Computed values

* GeBi4S7 in Cm, neutral Bi vacancy (site 4 of 4), 36-atom cell, from the pure elements: r2SCAN+rVV10 defect formation energy 1.48 eV
* CaSb in P63/mmc, neutral Ca-on-Sb antisite, 32-atom cell, Sb-rich: WC (remark: doubtful) defect formation energy 2.72 eV
* trigonal Pd9Ca2Sb4 in P-3m1, neutral Ca vacancy defect, pure-element reservoirs, 45-atom supercell: optB88-vdW (remark: doubtful: it includes the strain energy of another functional's geometry) defect formation energy 2.12 eV
* tetragonal NbAlBa2O6 in P4/mmm, neutral Nb vacancy defect, pure-element reservoirs, 40-atom supercell: MS2 (remark: doubtful: it includes the strain energy of another functional's geometry) defect formation energy 13.68 eV
* tetragonal CuHfSc in I4mm, neutral Cu vacancy defect, pure-element reservoirs, 27-atom supercell: GGA-PBEsol defect formation energy 1.05 eV
* orthorhombic Mn6B2Si in Immm, neutral Si vacancy defect (12-fold site), pure-element reservoirs, 36-atom supercell: r2SCAN+rVV10 (remark: doubtful: the cells may be in different spin or electronic states, so their differences needn't come from the stated change) defect formation energy -0.24 eV
* trigonal Cu6La2P3 in P31m, neutral La interstitial, pure-element reservoirs, 33-atom supercell: BEEF-vdW (remark: doubtful: it includes the strain energy of another functional's geometry) defect formation energy 4.31 eV
* tetragonal AlZn2LiO4 in I-42m, neutral Zn vacancy defect, pure-element reservoirs, 40-atom supercell: r²SCAN defect formation energy 6.71 eV
* tetragonal MnCuYGe2 in I-4m2, neutral Mn vacancy defect, pure-element reservoirs, 25-atom supercell: HSE (remark: doubtful: it includes the strain energy of another functional's geometry) defect formation energy 0.57 eV
* monoclinic Al6Co3RhRu2 in Pm, neutral Co vacancy defect (site 2 of 3), pure-element reservoirs, 36-atom supercell: r²SCAN defect formation energy 1.40 eV
* cubic Pt4LaCa in F-43m, neutral Ca on the La site, pure-element reservoirs, 24-atom supercell: MACE-MPA-0 (machine-learned potential) defect formation energy 0.49 eV
* hexagonal Al3CuNiPdZr3 in P-6, neutral Zr interstitial, pure-element reservoirs, 27-atom supercell: PET-OMat-S (machine-learned potential) defect formation energy 4.44 eV
* orthorhombic ordered Ta0.125Nb0.875P in Cmm2, neutral Nb vacancy defect (site 1 of 4), pure-element reservoirs, 32-atom supercell: HSE (remark: doubtful: it includes the strain energy of another functional's geometry) defect formation energy 5.35 eV
* orthorhombic Li3ClI2 in Imm2, neutral Cl vacancy defect, pure-element reservoirs, 30-atom supercell: r²SCAN defect formation energy 4.98 eV
* triclinic Al4Ga4AsSb7 in P1, neutral Ga on the Al site (site 4 of 4), pure-element reservoirs, 32-atom supercell: r2SCAN+D3(BJ) defect formation energy 0.11 eV
* monoclinic Ga2In3Mg4 in C2/m, neutral Mg on the In site (next to 4 In and 8 Mg), pure-element reservoirs, 36-atom supercell: HSE (remark: doubtful: it includes the strain energy of another functional's geometry) defect formation energy 0.15 eV
* hexagonal Sr4OCl6 in P6_3mc, neutral He at an interstitial site, pure-element reservoirs, 44-atom supercell: PET-OMat-S (machine-learned potential) defect formation energy 0.06 eV
* hexagonal MoW4TaN6 in P-6m2, neutral C at an interstitial site, pure-element reservoirs, 48-atom supercell: PET-OMAD-S (machine-learned potential) defect formation energy 2.41 eV
* orthorhombic CoTeBr in Pmmn, neutral Br vacancy defect, pure-element reservoirs, 24-atom supercell: SevenNet-l3i5 (machine-learned potential) (remark: doubtful: it includes the strain energy of another functional's geometry) defect formation energy 1.82 eV
* monoclinic Al5In2As7 in Cm, neutral Al vacancy defect (site 5 of 5), pure-element reservoirs, 42-atom supercell: PET-OMat-S (machine-learned potential) defect formation energy 3.60 eV
* orthorhombic SnCdAsSb in I2_12_12_1, neutral Sb interstitial, pure-element reservoirs, 32-atom supercell: GGA-PBEsol defect formation energy 2.10 eV
* rhombohedral SnCr4Se8 in R-3m, neutral Se vacancy defect (site 1 of 2), pure-element reservoirs, 26-atom supercell: r²SCAN (remark: doubtful: it includes the strain energy of another functional's geometry) defect formation energy 1.16 eV
* orthorhombic Al4SrBaO8 in Imm2, neutral O vacancy defect (site 1 of 3), pure-element reservoirs, 28-atom supercell: TM (remark: doubtful: it includes the strain energy of another functional's geometry) defect formation energy 6.19 eV
* HfTiGe2O8 in Imm2, neutral O vacancy (site 2 of 4), 24-atom cell, from the pure elements: r²SCAN defect formation energy 4.64 eV
* monoclinic SnNiCuAg in P2_1/m, neutral Sn vacancy defect, pure-element reservoirs, 32-atom supercell: DFT-LDA (remark: doubtful: it includes the strain energy of another functional's geometry) defect formation energy 1.51 eV
* tetragonal Ga9TiSc2 in P4/mmm, neutral Ga vacancy defect (site 2 of 4), pure-element reservoirs, 24-atom supercell: r2SCAN+rVV10 defect formation energy 0.66 eV
* Y3MoC3 in Cmcm, neutral C vacancy (site 2 of 2), 28-atom cell, from the pure elements: r²SCAN defect formation energy 1.78 eV
* Y6In2CO in Fm-3m, neutral In interstitial, 30-atom cell, from the pure elements: r2SCAN+rVV10 defect formation energy 3.76 eV
* CdHg6ZnS8 in P-42m, neutral Zn-on-Hg antisite (site 3 of 3), 32-atom cell, from the pure elements: MACE-MPA-0 (machine-learned potential) defect formation energy -1.13 eV
* monoclinic Cd4Mg2S3Se3 in P2/m, neutral Cd vacancy defect (site 2 of 3), pure-element reservoirs, 24-atom supercell: mBEEF (remark: doubtful: it includes the strain energy of another functional's geometry) defect formation energy 2.88 eV
* orthorhombic Se in P2_12_12_1, neutral monovacancy (site 1 of 4), pure-element reservoirs, 32-atom supercell: rVV10 defect formation energy 0.20 eV
* tetragonal AuRu2Nb2 in P4/mbm, neutral Nb on the Au site, pure-element reservoirs, 30-atom supercell: PET-OMat-S (machine-learned potential) defect formation energy 0.38 eV